DFT results

compound; space group; method; volume [Å³ per atom]
Fe3BiO6; Pbcm, #57; r2SCAN+U+rVV10; 11